Simulation summary

When the CaYTeSe (11-20) surface [R3m] (8.4 Å film) is calculated with r2SCAN+rVV10, the calculated bandgap is 0.00 eV.
We ran optB88-vdW on Sb incorporated on the Sn sublattice in NbSnS2Se2 [P-3m1] (1 in 4) (remark: doubtful: it includes the strain energy of another functional's geometry) and found that its substitution energy E_sub is 0.96 eV.
We ran BEEF-vdW on the Rb2KAt3 (11-20) surface [P-3m1] (7.8 Å film) and found that its electron affinity χ is 2.71 eV.
When the (010) surface of WPt5 [Cmmm] (11.7 Å film) is calculated with r²SCAN, the workfunction is 5.09 eV.
We ran HSE on a neutral Cs monovacancy in Cs2KRhF6 [Fm-3m] (40-atom cell) (remark: doubtful: the run may have ended in a false, metastable or unconverged electronic or spin state) and found that its calculated widest DOS gap near the Fermi level E_F is 4.024 eV, its calculated electronic gap between occupied and empty levels is 0.000 eV and its maximum local spin moment is 0.172 Bohr magnetons.
We ran LDA on a neutral Ti vacancy (site 2 of 4) in Ti4V2C3N3 [P4mm] (48-atom cell, from the pure elements) (remark: doubtful: it includes the strain energy of another functional's geometry) and found that its ΔE_f is 7.09 eV.
When the (001) surface of Mg2SiO4 [Fddd] (13.5 Å film) is calculated with rigid-ion Morse (force field), the E_surf is 1.40 J m⁻².
When MnCu3In4 [I4/mmm] is calculated with GGA-PBEsol, the DOS near E_F (about ±0.4 eV) is 0.329 states/eV per atom, the spin polarisation near the Fermi level is -7.74 %, the max. Γ phonon freq. (computed cell) is 216.2 cm-1 and the maximum local spin moment is 2.829 Bohr magnetons.
We ran r²SCAN on neutral interstitial He in Pd2SnSe3 [P-3] (36-atom cell, from the pure elements) and found that its ΔE_f is 0.83 eV.
When Sb incorporated on the Ge sublattice (site 3 of 3) in Ge3Bi2Te6 [P1] (1 in 9) is calculated with vdW-DF-cx (remark: doubtful), the DOS near E_F (about ±0.4 eV) is 0.411 states/eV per atom.
We ran GGA-PBEsol on Ta incorporated on the Hf sublattice in HfMoGa6 [P4/mmm] (1 in 4) and found that its DOS near E_F (about ±0.4 eV) is 0.419 states/eV per atom.
When the TiNb2Mo3 (010) surface [Cmm2] (4.5 Å film) is calculated with r²SCAN, the workfunction is 4.51 eV.
When GeSi7 [R-3m] is calculated with SG4, the DOS near E_F (about ±0.4 eV) is 0.455 states/eV per atom.
When Sc incorporated on the Pb sublattice in β-PbO2 (1 in 8) is calculated with rSCAN (remark: doubtful: it includes the strain energy of another functional's geometry), the substitution energy E_sub is -5.00 eV.
We ran mBEEF on Mo2W2PdPt7 [Pmm2] and found that its calculated bandgap is 0.00 eV.
We ran HSE on a two-dimensional crystal of Bi2Se2Te and found that its lattice parameter a is 4.220 Å and its height difference Δz between the highest and lowest atoms is 7.072 Å.